Crystal; Symmetry; Functional; Result
TiMoCu₄Ag₂; P-4m2; HSE06; "density of states within about 0.2 eV of the Fermi level 0.392 states/eV per atom; spin polarisation near the Fermi level -7.20 %; largest spin moment on one atom 2.924 μB"
NbB₄; Immm; r2SCAN; density of states within about 0.2 eV of the Fermi level 0.291 states/eV per atom